First-principles data

## bare Cu(110), HfCl4 adsorbed on a full inhibitor layer of aniline (bound by aniline → C6H6N* + ½ H2; 3.7 per nm²), 1.08 nm² cell
rev-vdW-DF2//r2SCAN+rVV10 results
remark: not checked against measurements
energy of molecular adsorption, with negative values meaning bound: -0.48 eV

## amorphous HfO₂ surface bearing 6.7 OH groups per nm², tris(methylcyclopentadienyl)yttrium adsorbed on a full inhibitor layer of (dimethylamino)trimethylsilane (bound by SiMe3(NMe2) + H* → SiC3H9* + C2H7N; 2.5 per nm²), less one molecule per cell,, surface cell area 1.19 nm²
optB88-vdW//r2SCAN+rVV10 results
remark: not checked against measurements; one patch of a glass that a learned potential made
energy of molecular adsorption, with negative values meaning bound: -1.36 eV

## O-terminated TiN(111) (a complete O layer on the sites of the next N layer, H on a third of the O) carrying the product of O-H* + MoF₆ → O-MoF₅* + HF, H2 adsorbed, surface cell area 0.93 nm²
rev-vdW-DF2//r2SCAN+rVV10 results
remark: not checked against measurements
energy of molecular adsorption, with negative values meaning bound: -0.11 eV

## amorphous SiO₂ surface bearing 4.1 OH groups per nm², MoO2Cl2 adsorbed on a full inhibitor layer of (dimethylamino)dimethyl(octyl)silane (bound by SiMe2(nOct)(NMe2) + H* → SiC10H23* + C2H7N; 2.8 per nm²), surface cell area 1.45 nm²
ωB97M-V//r2SCAN+rVV10 results
remark: not checked against measurements; one patch of a glass that a learned potential made; the slab has a lower form
energy of molecular adsorption, with negative values meaning bound: -0.73 eV

## W (110), bare, tetrakis(dimethylamido)hafnium adsorbed on a full inhibitor layer of tris(dimethylamino)(methyl)silane (bound by SiMe(NMe2)3 → SiC5H15N2* + C2H6N*; 1.3 per nm²), surface cell area 1.48 nm²
r2SCAN+rVV10 results
remark: not checked against measurements; the inhibitors move aside, over an unknown barrier
energy of molecular adsorption, with negative values meaning bound: -0.93 eV

## Ru (0001), bare, tris(tert-butoxy)(hydroxy)silane adsorbed on a full inhibitor layer of butanethiol (bound by BuSH → C4H9S* + ½ H2; 5.7 per nm²), surface cell area 1.57 nm²
optB88-vdW//r2SCAN+rVV10 results
remark: not checked against measurements
energy of molecular adsorption, with negative values meaning bound: -0.97 eV